First-principles data

LAK ΔSCF on r²SCAN geometries run on amorphous phase of InGaZnO4 (3 K/ps quench), O atom (neighbours Ga at 1.88 Å (which has 4 O), Zn at 1.93 Å (4 O), Zn at 2.08 Å (4 O), Zn at 2.11 Å (4 O); 2.5 Å from the defect) at an O vacancy (charge +2; the missing O was bonded to 1 In, 1 Ga and 2 Zn; nearest metals Zn at 2.1 Å, In at 2.2 Å, Zn at 2.3 Å, Ga at 2.6 Å and Ga at 3.6 Å) (remark: not checked against measurements; a learned potential made the glass; includes a lasting rearrangement of the glass; without the cell's charged background, about 0.2 eV higher per unit of positive charge) finished: O 1s core-level shift (CLS) from the mean O binding energy in the pristine film = 0.07 eV
r²SCAN ΔSCF on r²SCAN+rVV10 geometries run on α-cristobalite SiO2(101) with 2.4 OSiMe3 and 2.4 OH per nm², O atom (in a molecule with no bond to the surface; bonded to H and C; accepting an H bond from O, donating an H bond to O) of intact adsorbed EtOH, coverage 0.61 per nm² (remark: not checked against measurements; one of several forms of this termination) finished: core-level O 1s binding-energy shift (relative to O bonded to H and C in gaseous EtOH) = -1.22 eV, initial-state part of the O 1s shift (relative to O bonded to H and C in gaseous EtOH) = 0.20 eV, final-state (screening) part of the O 1s shift (relative to O bonded to H and C in gaseous EtOH) = -1.42 eV